Calculations on the reaction Hf* + 4 F* + 4 Sn(acac)2(g) → Hf vacancy + Hf(acac)4(g) + 4 SnF(acac)(g) at a top Hf atom (originally bonded to already come out onto the surface, 6.3 Å from its site, and has 6 F) on fluorinated m-HfO₂(1̄11) with 18.3 F/nm² (in a rebuilt form of the surface, 1.31 nm² cell) with r2SCAN+rVV10 (remark: this method missed its lab check on which materials etch; the surface has many rebuilt forms, and lower ones may exist; the surface is metastable, as it has a lower form) yield an overall reaction energy per removed atom of 1.90 eV.